AlIn3O4Cl4 in Fmm2 by LDA => ΔHf -1.9 eV atom⁻¹
BeAg2TiSe4 in I-42m by SevenNet-l3i5 (machine-learned potential) => lowest ω_opt(Γ) (< 0 if imaginary) 43.33 1/cm
CsAlTe2 in C2 by PET-OMAD-S (machine-learned potential) (remark: doubtful) => bulk modulus B0 6 GPa
Sr2ScPO6 in I4/mmm, at the lattice parameters of Sr2ScSbO6 by LDA => calculated energy band gap 3.0 eV
HgAlSCl in P3m1 by HSE06+D3 => volume 28 Å³/atom
Ga4AsP2Sb in I-4 by LDA => calculated energy band gap 0.5 eV
Sc2PbTiO6 in R3, +3.6% biaxial strain in the (0001) plane by HSE06 => calculated energy band gap 3.6 eV
LaPtSi3 in Fmm2 by PBEsol => volume 18 Å³/atom
NbZr2S3Te3 in Cm by rVV10 => ΔHf -1.1 eV atom⁻¹
W3NbC2N2 in Pmm2 by PET-OMat-S (machine-learned potential) (remark: without LO-TO splitting) => highest phonon wavenumber at q = 0 (without LO–TO splitting) 668 1/cm
Nb2Ru in P-3m1, at 8 gigapascals by r2SCAN+D3(BJ) => calculated energy band gap 0.0 eV
Fe2Ga2Si in C2/m by PBEsol => calculated energy band gap 0.0 eV